| Crystal | Symmetry | System | Functional | Remark | Result |
|---|---|---|---|---|---|
| intermetallic Au₂Cu | No. 164 | neutral Au monovacancy (V_{Au}), 27-atom simulation cell, Au-rich chemical potentials | DFT-PBEsol | doubtful: it includes the strain energy of another functional's geometry | formation enthalpy 1.6 eV |
| InGaNAs | No. 156 | (11-20) face, thickness t = 5.4 Å | r2SCAN+D3(BJ) | - | electron affinity (EA) 4.6 eV |